{"formula": "SnPtSe4", "case": "isolated sheet, in-plane strain: -2%, biaxial", "xc": "PBEsol", "total energy per atom referenced to zero strain [meV/atom]": 9.226, "mean normal membrane stress (tension positive) [N/m]": -1.858}
{"formula": "wurtzite Si0.5Ge0.5", "sg": "P63mc", "case": "uniaxial [0001] strain of -3.6%", "xc": "PBE", "total energy per atom referenced to zero strain [meV/atom]": 16.21, "uniaxial normal stress (compression negative) [GPa]": -6.575}
{"formula": "ordered In0.5Ga0.5As0.5Sb0.5", "sg": "R3m", "case": "(0001) plane strained biaxially by +2%", "xc": "PET-OMat-S (machine-learned potential)", "total energy per atom referenced to zero strain [meV/atom]": 6.248, "direction-averaged in-plane stress σip (positive for tension) [GPa]": 1.602}
{"formula": "Ba3SrO4", "sg": "Pm-3m", "case": "+0.75% shear strain between [110] and [001]", "xc": "rigid-ion Morse (force field)", "total energy per atom referenced to zero strain [meV/atom]": 0.067, "tangential stress [GPa]": 0.143}
{"formula": "SiGe5N8", "sg": "R-3m", "case": "+6.75% shear strain between [11-20] and [1-100]", "xc": "MACE-MPA-0 (machine-learned potential)", "total energy per atom referenced to zero strain [meV/atom]": 24.78, "tangential stress [GPa]": 11.93}
{"formula": "CsLuS2O8", "sg": "C2/m", "case": "+1.5% biaxial strain parallel to (100), zero out-of-plane strain", "xc": "MACE-MPA-0+D3(BJ) (machine-learned potential)", "total energy per atom referenced to zero strain [meV/atom]": 1.810, "direction-averaged in-plane stress σip (positive for tension) [GPa]": 1.029}
{"formula": "HfZr5N6", "sg": "P-6m2", "case": "(11-20) plane strained biaxially by -2.4%", "xc": "PET-OMat-S (machine-learned potential)", "total energy per atom referenced to zero strain [meV/atom]": 23.21, "direction-averaged in-plane stress σip (positive for tension) [GPa]": -13.11}
{"formula": "TiSiO4", "sg": "P63mc", "case": "+1% biaxial strain in the (0001) plane", "xc": "PBEsol", "total energy per atom referenced to zero strain [meV/atom]": 1.743, "direction-averaged in-plane stress σip (positive for tension) [GPa]": 1.477}